{"formula": "weberite-type Pr3NbO7", "xc": "DFT (r2SCAN)", "remark": "has imaginary modes", "optical dielectric constant": 4.67, "index of refraction": 2.16, "birefringence Δn": 0.019, "optical reflectivity at photon energies below E_g": 0.135, "α_e [Å³ per formula unit]": 21.2, "maximum polar-mode LO frequency ω_LO [cm^-1]": 687}